Calculated properties

At the r2SCAN level, CuPdF<sub>4</sub> (P2<sub>1</sub>/c) shows a second-order elastic constant C<sub>44</sub> of 14.2 GPa, a second-order elastic constant C<sub>55</sub> of 9.0 GPa, a second-order elastic constant C<sub>66</sub> of 48.9 GPa, a second-order elastic constant C<sub>15</sub> of -0.6 GPa, a second-order elastic constant C<sub>25</sub> of -4.5 GPa and a second-order elastic constant C<sub>35</sub> of 1.2 GPa. At the r2SCAN shifted to the HSE06 gap level, RhO(OH) (Pmn2<sub>1</sub>) shows a static refractive index n(0) of 2.65, an electronic contribution to the dielectric constant of 7.01, a n(589 nm) of 2.84, an optical birefringence (λ → ∞) of 0.134, a Δn at 589 nm of 0.191 and an Abbe's number of 10. At the r2SCAN+U level, NH<sub>4</sub>Cu(HSeO<sub>3</sub>)<sub>2</sub>Cl (Pnma) shows a nearest-neighbour H–O distance of 1.01 Å, a nearest-neighbour N–H distance of 1.02 Å, a nearest-neighbour Se–O distance of 1.70 Å, a nearest-neighbour Cu–O distance of 1.95 Å and a nearest-neighbour H–Cl distance of 2.18 Å. At the HSE06 level, CsKBiO<sub>3</sub> (C2/c) shows a calculated E<sub>gap</sub> of 0.00 eV. At the r2SCAN+rVV10 level, RbLiSbCl6 (P312) shows an electron eff. mass (ab plane) of 4.7 m0 and an electron effective mass along c of 36 m0. At the r2SCAN level, La<sub>8</sub>RuZn<sub>2</sub> (C2/m) shows a second-order elastic constant C<sub>44</sub> of 15.6 GPa, a second-order elastic constant C<sub>55</sub> of 11.5 GPa, a second-order elastic constant C<sub>66</sub> of 21.5 GPa, a second-order elastic constant C<sub>15</sub> of -6.9 GPa, a second-order elastic constant C<sub>25</sub> of -2.2 GPa and a second-order elastic constant C<sub>35</sub> of -3.4 GPa. According to r2SCAN, Sc<sub>4</sub>Zr<sub>3</sub>TaN<sub>8</sub> (R-3m) has a magnitude of the Ta quadrupole coupling constant of 195 MHz and a highest-frequency Ta NQR line of 41.9 MHz. According to r2SCAN, CsCu5Se3 (Pmma) has a principal EFG component V<sub>zz</sub> at the Cs site of 8.55 ×10²¹ V/m², an asymmetry parameter of the electric field gradient at Cs of 0.46, a magnitude of the Cs quadrupole coupling constant of 0.709 MHz and a highest-frequency Cs NQR line of 0.149 MHz. At the r2SCAN+rVV10 level, Rb<sub>2</sub>AmCl<sub>5</sub> (Pnma) shows a formation energy of -2.42 eV per atom. At the r2SCAN+rVV10 level, Cs<sub>2</sub>RbAlSb<sub>2</sub> (Ibam) shows an electron density-of-states effective mass of 0.20 m0, an effective density of states at the conduction band edge at 300 K of 2.3e+18 per cm³, a gap to the next-higher conduction band of 0.39 eV, a hole mass of 0.89 m0, a density of states effective mass of holes of 1.6 m0 and a N<sub>v</sub> at 300 K of 4.9e+19 per cm³. According to r2SCAN, SrCaYBiO<sub>6</sub> (P-1) has a second-order elastic constant C<sub>45</sub> of -3.0 GPa, a second-order elastic constant C<sub>46</sub> of 3.2 GPa and a second-order elastic constant C<sub>56</sub> of -1.9 GPa. At the r2SCAN level, YNi<sub>3</sub>Ga<sub>2</sub> (Cmmm) shows an optical absorption per unit volume of a small spherical particle in water between 400 and 700 nm of 24 μm²/μm³ and an optical absorption per unit volume of a small spherical particle in water between 700 and 1350 nm of 5.8 μm²/μm³. At the r2SCAN+rVV10 level, SrAuSb (P6<sub>3</sub>/mmc) (remark: metallic, and in good metals electrons carry most of the heat) shows a bulk/shear modulus ratio of 1.75, a longitudinal sound velocity v<sub>L</sub> of 3.53 km/s, a v<sub>t</sub> of 2.01 km/s, an average acoustic velocity of 2.23 km/s, a θ<sub>D</sub> of 220 K and a lower limit of lattice thermal conductivity of 0.46 W m-1 K-1. At the r2SCAN level, Cu4AgAu (F-43m) shows a reflectance dip wavelength of 620 nm and a dip reflectance of 62 %. According to r2SCAN+rVV10, NaLi<sub>2</sub>PuCl<sub>8</sub> (P-1) has a convex hull distance ΔE<sub>hull</sub> of 93 meV per atom, an E<sub>coh</sub> of 3.44 eV per atom, a ρ<sub>calc</sub> of 3.10 g/cm^3 and a formation energy per atom including spin-orbit coupling of -1.911 eV per atom. According to r2SCAN, Zr<sub>4</sub>ZnGaN<sub>2</sub> (P-6m2) has a real part of the dielectric function at 633 nm of 0.44 and an imaginary part of the relative permittivity at 633 nm of 18. According to r2SCAN, YAu<sub>2</sub>In (P6<sub>3</sub>/mmc) has a bare plasma frequency ω<sub>pl</sub> of 4.89 eV, a root-mean-square Fermi velocity of 6.44 ×10⁵ m/s, a λ × ρ<sub>0</sub> of 14.5 ×10⁻¹⁶ Ω m², a min. plasma freq. of 4.10 eV, a plasma frequency along the direction where it is highest of 5.24 eV and a product of bulk resistivity and mean free path (ρ<sub>0λ</sub>) along the optimal axis of 13.2 ×10⁻¹⁶ Ω m². According to r2SCAN+rVV10, SrSnBi<sub>4</sub> (C2/m) has a g(E<sub>F</sub>) of 0.34 per eV per atom. At the r2SCAN+rVV10 level, CsBaSb (P6<sub>3</sub>/mmc) shows an avg. Bader vol. (Cs) of 36.1 Å^3, an avg. Bader vol. (Ba) of 31.2 Å^3 and an avg. Bader vol. (Sb) of 56.6 Å^3. According to r2SCAN+rVV10, K<sub>3</sub>Pu<sub>3</sub>SnS<sub>8</sub> (R-3m) has a saturation magnetic polarisation J<sub>s</sub> of 0.41 T and a spin polarization at the Fermi level of 84 %. According to r2SCAN+U, NdDyCr<sub>2</sub>O<sub>8</sub> (F222) (remark: 4f levels left out) has a calculated minimum vertical gap between the valence and conduction bands of 0.58 eV. According to r2SCAN, the 193Ir Mössbauer spectrum of UIrB3 (P63/mmc) has an Ir IS vs. Ir metal of 0.16 mm/s. At the r2SCAN level, ZrMo (Imma) (remark: metallic, and in good metals electrons carry most of the heat) shows a bulk/shear modulus ratio of 2.99, a longitudinal sound velocity v<sub>L</sub> of 5.06 km/s, a v<sub>t</sub> of 2.43 km/s, an average acoustic velocity of 2.74 km/s, a θ<sub>D</sub> of 306 K and a lower limit of lattice thermal conductivity of 0.78 W m-1 K-1. According to r2SCAN, Ba8ZrTi7O24 (I4mm) has an energy separation between the two highest valence bands of 0.03 eV.